Computed values

an O vacancy holding one H in amorphous In-Ga-Zn oxide (In:Ga:Zn = 1:3:6), mean over 3 sites with 2 Ga + 2 Zn around the site; HSE06 (remark: a learned potential made the glass; not checked against measurements; leaves out levels buried in the valence band; some of its traps are shallow in r2SCAN, and may ionise in a larger cell); E$_{KS}$ − E$_{CBM}$ for the filled defect level, q = -1 -1.33 eV
oxygen vacancy in 3:1:1 amorphous In-Ga-Zn oxide (In:Ga:Zn cation ratio), site average; HSE06 (relaxed in HSE06) (remark: a learned potential made the glass; probably too shallow; leaves out levels buried in the valence band, so may be too shallow; some of its traps are shallow in r2SCAN, and may ionise in a larger cell); E$_{KS}$ − E$_{CBM}$ for the filled defect level, q = 0 -1.12 eV
oxygen vacancy in 5:1:6 amorphous In-Ga-Zn oxide (In:Ga:Zn cation ratio), site-averaged (3 sites), O site coordinated by 1 In + 3 Zn; HSE06 (remark: a learned potential made the glass; probably too shallow; leaves out levels buried in the valence band; some of its traps are shallow in r2SCAN, and may ionise in a larger cell); E$_{KS}$ − E$_{CBM}$ for the filled defect level, q = 0 -1.20 eV
one H trapped in an O vacancy in amorphous InGaZnO$_{4}$, mean over 5 sites with 2×Ga + 1×Zn around each; HSE06 (remark: a learned potential made the glass; not checked against measurements; leaves out levels buried in the valence band; some of its traps are shallow in r2SCAN, and may ionise in a larger cell); E$_{KS}$ − E$_{CBM}$ for the filled defect level, q = -1 -0.86 eV
oxygen vacancy in 2:1:1 amorphous In-Ga-Zn oxide (In:Ga:Zn cation ratio), site-averaged (3 sites), O site coordinated by 2 In + 1 Ga; HSE06 (remark: a learned potential made the glass; probably too shallow; leaves out levels buried in the valence band; some of its traps are shallow in r2SCAN, and may ionise in a larger cell); E$_{KS}$ − E$_{CBM}$ for the filled defect level, q = 0 -1.57 eV
one H sitting in an O vacancy of amorphous Ga-Zn oxide having Ga:Zn = 1:5, mean over 3 sites with 2×Ga + 1×Zn around each; HSE06 (remark: a learned potential made the glass; not checked against measurements; leaves out levels buried in the valence band; some of its traps are shallow in r2SCAN, and may ionise in a larger cell); E$_{KS}$ − E$_{CBM}$ for the filled defect level, q = -1 -1.24 eV
V_O containing one H in amorphous In_3Ga_2Zn_1O_x, site average; r2SCAN (remark: a learned potential made the glass; not checked against measurements; leaves out levels buried in the valence band, so may be too shallow; some of its traps are shallow in r2SCAN, and may ionise in a larger cell); E$_{KS}$ − E$_{CBM}$ for the filled defect level, q = -1 -0.20 eV
an O vacancy holding one H in amorphous In-Ga-Zn oxide (In:Ga:Zn = 1:2:1), mean over 3 sites with 1 In + 2 Ga + 1 Zn around the site; HSE06 (remark: a learned potential made the glass; not checked against measurements; leaves out levels buried in the valence band; some of its traps are shallow in r2SCAN, and may ionise in a larger cell); E$_{KS}$ − E$_{CBM}$ for the filled defect level, q = -1 -0.98 eV
oxygen vacancy in 1:1:2 amorphous In-Ga-Zn oxide (In:Ga:Zn cation ratio), site average; DD-PBE0 (remark: a learned potential made the glass; may be too deep; leaves out levels buried in the valence band, so may be too shallow; some of its traps are shallow in r2SCAN, and may ionise in a larger cell); E$_{KS}$ − E$_{CBM}$ for the filled defect level, q = 0 -2.38 eV
one H sitting in an O vacancy of amorphous In-Zn oxide having In:Zn = 1:3, 3-site average, 4 Zn around the site; HSE06 (remark: a learned potential made the glass; not checked against measurements; leaves out levels buried in the valence band; some of its traps are shallow in r2SCAN, and may ionise in a larger cell); E$_{KS}$ − E$_{CBM}$ for the filled defect level, q = -1 -0.76 eV
interstitial H in amorphous In-Ga-Zn-O with an In:Ga:Zn atomic ratio of 1:1:4, site average; HISS (remark: a learned potential made the glass; not checked against measurements; leaves out levels buried in the valence band, so may be too shallow; some of its traps are shallow in r2SCAN, and may ionise in a larger cell); filled Kohn-Sham defect level relative to the conduction band minimum (charge -1, as a hydroxyl beside two trapped electrons) -1.34 eV
H_i defect in amorphous In-Ga oxide, cation ratio In:Ga = 1:1, site average; r2SCAN (remark: a learned potential made the glass; not checked against measurements; leaves out levels buried in the valence band, so may be too shallow; some of its traps are shallow in r2SCAN, and may ionise in a larger cell); filled Kohn-Sham defect level relative to the conduction band minimum (charge -1, as a hydroxyl beside two trapped electrons) -0.48 eV
oxygen vacancy in 2:1:3 amorphous In-Ga-Zn oxide (In:Ga:Zn cation ratio), site-averaged (4 sites), O site coordinated by 2 In + 2 Zn; HSE06 (remark: a learned potential made the glass; probably too shallow; leaves out levels buried in the valence band; some of its traps are shallow in r2SCAN, and may ionise in a larger cell); E$_{KS}$ − E$_{CBM}$ for the filled defect level, q = 0 -1.29 eV
H_i defect in amorphous In-Ga oxide, cation ratio In:Ga = 2:1, site average; HISS (remark: a learned potential made the glass; not checked against measurements; leaves out levels buried in the valence band, so may be too shallow; some of its traps are shallow in r2SCAN, and may ionise in a larger cell); filled Kohn-Sham defect level relative to the conduction band minimum (charge -1, as a hydroxyl beside two trapped electrons) -1.29 eV
V_O containing one H in amorphous In_1Ga_4Zn_1O_x, site average; HISS (remark: a learned potential made the glass; not checked against measurements; leaves out levels buried in the valence band, so may be too shallow; some of its traps are shallow in r2SCAN, and may ionise in a larger cell); E$_{KS}$ − E$_{CBM}$ for the filled defect level, q = -1 -1.79 eV
interstitial H in amorphous In-Zn oxide (In:Zn = 1:2), mean over sites; HSE06 (remark: a learned potential made the glass; not checked against measurements; leaves out levels buried in the valence band, so may be too shallow; some of its traps are shallow in r2SCAN, and may ionise in a larger cell); filled Kohn-Sham defect level relative to the conduction band minimum (charge -1, as a hydroxyl beside two trapped electrons) -0.53 eV